First-principles data

[HSE06+D3] monoclinic PNO2F6 in C2/m, no. 12, 1 GPa: calculated band gap E_g = 5.84 eV
[GGA-PBEsol] trigonal Y2ZrC3 in P-3m1, no. 164: calculated band gap E_g = 0.00 eV
[r²SCAN] FePd2Au in P4/mmm, spins up-up-down: calculated band gap E_g = 0.00 eV
[HSE06+D3] monoclinic C14H14Cl2N2O4Pt in C2/c, no. 15, 4.5 GPa: calculated band gap E_g = 3.34 eV
[HSE06+D3] trigonal WMo2Se4Te2 in P3m1, no. 156, uniaxially strained by +1.2% along [11-20]: calculated band gap E_g = 0.83 eV
[GGA-PBEsol] cubic VMnFeGa in F-43m, no. 216, uniaxially strained by +2.4% along [111]: calculated band gap E_g = 0.00 eV
[HISS] Chevrel-phase Mo3Te4, uniaxially strained by +2% along [0001]: calculated band gap E_g = 0.00 eV [experiment: unstrained Mo3Te4 (hR15, R-3): band gap = 0 eV (a metal, no gap)]
[DSH] 1T-platinum(IV) sulfide, +2% (10-10) biaxial strain: calculated band gap E_g = 1.22 eV [experiment: unstrained PtS2 (P-3m1): band gap = 0.95 eV (layer-type structure)]
[SG4] KVN2 in Fd-3m: calculated band gap E_g = 0.58 eV
[rSCAN] In3GaTe2S2 in F222, at 4.5 GPa: calculated band gap E_g = 0.00 eV
[M05] Sb4Ta2O11 in P-1: calculated band gap E_g = 4.65 eV
[optB88-vdW] C6H9BrN2S2 in C2/c: calculated band gap E_g = 2.21 eV
[GW (G₀W₀@r²SCAN)] monoclinic ZnSi2O5 in C2/c, no. 15: calculated band gap E_g = 6.26 eV
[HSE12] Ni5GaP in P4/mmm, -1.6% biaxial strain in the (100) plane: calculated band gap E_g = 0.00 eV
[HSE03] monoclinic Y4SnAsS2 in P2/m, no. 10, at the lattice parameters of Y4SnSbS2: calculated band gap E_g = 0.00 eV
[PBEsol+DMFT] triclinic La6FeCoC8 in P-1, no. 2: calculated band gap E_g = 0.00 eV